Calculated properties

According to GGA-PBE, the InAl2AsBi2 (010) surface (Cm, No. 8) (8.9 Å film) has an ionisation energy of 4.46 eV.
According to GGA-PBEsol, the wurtzite BP (10-10) surface (P63mc, No. 186) (11.0 Å film) has an ionisation energy of 4.99 eV.
According to optB88-vdW, the ordered Cd0.8Zn0.2Te (11-20) surface (R3m, No. 160) (6.8 Å film) has an ionisation energy of 5.39 eV.
At the optB88-vdW level, the InBP2 (11-20) surface (R3m, No. 160) (3.6 Å film) shows an ionisation energy of 5.54 eV.
According to PBE+D3(BJ), a two-dimensional (2D) nanosheet of BiSbS3 (Cm, No. 8) (2 layers) (remark: doubtful) has an ionisation energy of 6.11 eV.
At the PW91 level, the wurtzite CdTe (10-10) surface (8.1 Å film) shows an ionisation energy of 5.38 eV. In the lab, CdTe (phase not stated) shows an ionisation energy of 5.78 eV (photothreshold).
At the RPBE level, the pyrite-type PtP2 (001) surface (Pa-3, No. 205) (5.7 Å film) shows an ionisation energy of 5.30 eV.
According to LAK, the PbCdSeTe (11-20) surface (P3m1, No. 156) (4.6 Å film) has an ionisation energy of 5.28 eV.
According to GGA-PBE, the c-Si (111) surface (6.3 Å film, hydrogen-capped) has an ionisation energy of 4.94 eV.
According to GGA-PBEsol, the AlPO4 (100) surface (I-4, No. 82) (10.1 Å film) has an ionisation energy of 8.42 eV.
At the GGA-PBEsol level, a two-dimensional (2D) nanosheet of PbSn3Se4 (remark: doubtful) shows an ionisation energy of 4.34 eV.
At the GGA-PBE level, the (110) surface of zinc-blende AlP (F-43m) (5.8 Å film) shows an ionisation energy of 5.58 eV.
At the GGA-PBE level, the (001) surface of β-GaAlO3 (C2/m) (16.8 Å film) shows an ionisation energy of 6.98 eV.
At the r²SCAN level, the (0001) surface of alpha-quartz BeF2 (P3121) (8.8 Å film) shows an ionisation energy of 10.16 eV.
At the PBE+D3 level, a sheet of Ga2SeS (P3m1) (2 layers) (remark: doubtful) shows an ionisation energy of 5.92 eV.
At the GGA-PBE level, the (110) facet of clausthalite (PbSe) (8.8 Å film) shows an ionisation energy of 4.71 eV.